Computed values

[HSE06 (partly with r2SCAN force constants) + T-matrix and Boltzmann transport] monoclinic hafnium oxide, substitutional Mg impurity at the Hf site (MgHf), charge state -2, free-carrier scattering neglected, defect concentration 1 × 10²⁰ cm⁻³, directionally averaged (remark: the same calculation in r2SCAN missed its lab check on dopants that give free carriers; the host's anharmonic force constants fit less well than usual): lattice thermal conductivity at 300 K with defect scattering from the mass difference only = 12.2 W/(m·K)